Within GLLB-SC, GeTi3O8 in P2/m is found to have a hole conductivity effective mass (directional harmonic mean) of 2.064 m_0.
NaAg2ScCl6 in R3 was studied in DFT (PBEsol) (remark: doubtful), where its hole conductivity effective mass (directional harmonic mean) equals 2.166 m_0.
Within revTPSS, CaGeAs2O8 in C2/m (remark: doubtful) is found to have a hole conductivity effective mass (directional harmonic mean) of 1.903 m_0.
Within SCAN+rVV10, K2PdHg2Cl8 in C2/m (remark: doubtful) is found to have a hole conductivity effective mass (directional harmonic mean) of 5.336 m_0.
Within vdW-DF3-opt2, SnHgSe2 in I-42d (remark: doubtful: the gap is so narrow that the bands may be inverted) is found to have a hole conductivity effective mass (directional harmonic mean) of 0.840 m_0.
Ba2SrSb2 in P-3m1 was studied in EV93, where its hole conductivity effective mass (directional harmonic mean) equals 0.335 m_0.
C2N2O6S2 in C2/c (at 6 GPa) was studied in r2SCAN+D3(BJ) (remark: doubtful), where its hole conductivity effective mass (directional harmonic mean) equals 4.552 m_0.
Within WC, RbScS2 in P6_3/mmc is found to have a hole conductivity effective mass (directional harmonic mean) of 0.569 m_0.
K4Au2PBi in Amm2 (uniaxially strained by +1% along [100]) was studied in LMBJ (remark: doubtful), where its hole conductivity effective mass (directional harmonic mean) equals 1.930 m_0.
Hf2GeSiO8 in P-4m2 (+1.5% equibiaxial strain in (001), other strain components zero) was studied in DFT (LDA), where its hole conductivity effective mass (directional harmonic mean) equals 3.402 m_0.
KHg2F5 in Immm was studied in DFT (PBEsol) (remark: doubtful), where its hole conductivity effective mass (directional harmonic mean) equals 4.673 m_0.
AgH4C2N3Se2 in P2_1/c was studied in HSE06+D3(BJ) (remark: doubtful), where its hole conductivity effective mass (directional harmonic mean) equals 1.104 m_0.
Within DFT (LDA), Zr2PtNiSi2 in R3m is found to have a hole conductivity effective mass (directional harmonic mean) of 0.913 m_0.
Within DFT (LDA), ScHI2 in R3m is found to have a hole conductivity effective mass (directional harmonic mean) of 1.328 m_0.
Within DFT (r2SCAN), BaSrY2O5 in P-1 (P-1 order with 100% unlike pairs) is found to have a hole conductivity effective mass (directional harmonic mean) of 1.451 m_0 and an energy relative to the Cm ordering of -3.075 meV/atom.
Li5NI2 in Immm was studied in DFT (r2SCAN) (remark: doubtful), where its hole conductivity effective mass (directional harmonic mean) equals 3.370 m_0.
Sr2CoAl2O6 in C2/m was studied in DFT (PBEsol) (remark: doubtful: the gap is so narrow that the bands may be inverted), where its hole conductivity effective mass (directional harmonic mean) equals 5.990 m_0.
C28H30O2S2 in P-1 (pressure: 2 GPa) was studied in SCC-DFTB+LJ (tight binding) (remark: doubtful), where its hole conductivity effective mass (directional harmonic mean) equals 4.844 m_0.
BaAs in P-6m2 was studied in AK13, where its hole conductivity effective mass (directional harmonic mean) equals 0.821 m_0.
LuAgMo2O8 in P-3m1 (at 5 GPa) was studied in DFT (r2SCAN) (remark: doubtful), where its hole conductivity effective mass (directional harmonic mean) equals 5.647 m_0.
N in P-1 (at 3 GPa) was studied in HSE06+D3(BJ) (remark: doubtful), where its hole conductivity effective mass (directional harmonic mean) equals 4.259 m_0.
Rb2TaNbO6 in Imm2 (on the lattice of K2TaNbO6) was studied in DFT (PBEsol) (remark: doubtful), where its hole conductivity effective mass (directional harmonic mean) equals 1.393 m_0.
Within vdW-DF3-opt1, LaRhH6 in R-3m is found to have a hole conductivity effective mass (directional harmonic mean) of 0.396 m_0.
SrPdBr6 in R-3m was studied in DFT (r2SCAN), where its hole conductivity effective mass (directional harmonic mean) equals 1.987 m_0.
Al5PAs4 in Imm2 was studied in DFT (r2SCAN) (remark: doubtful: two programs disagree under PBEsol), where its hole conductivity effective mass (directional harmonic mean) equals 0.290 m_0.
Within DFT (r2SCAN), Hg2Zn3S2Se3 in Imm2 is found to have a hole conductivity effective mass (directional harmonic mean) of 0.206 m_0.
C12H12N2Te2 in P-1 (uniaxially strained by +3% along [001]) was studied in r2SCAN+D3(BJ), where its hole conductivity effective mass (directional harmonic mean) equals 1.384 m_0, its strain energy per atom equals 0.279 meV/atom and its uniaxial stress σ (positive in tension) equals 0.286 GPa.
RuO4 in C2/c was studied in rev-vdW-DF2 (remark: doubtful), where its hole conductivity effective mass (directional harmonic mean) equals 4.448 m_0.
Within rVV10, C6H5FN2 in P-1 (at 3 GPa) (remark: doubtful) is found to have a hole conductivity effective mass (directional harmonic mean) of 4.252 m_0.
BaSnHf2O6 in Fm-3m was studied in r2SCAN+rVV10, where its hole conductivity effective mass (directional harmonic mean) equals 0.888 m_0.
C13H11Br2N2Sb in Cm (+2% biaxial strain in the (001) plane) was studied in DFT (r2SCAN) (remark: doubtful), where its hole conductivity effective mass (directional harmonic mean) equals 7.081 m_0.
Mg6Te5Se in C2/m ([001]–[010] shear strain: +1.2%) was studied in DFT (r2SCAN), where its hole conductivity effective mass (directional harmonic mean) equals 0.379 m_0, its strain energy per atom equals 0.404 meV/atom and its shear stress equals 0.425 GPa.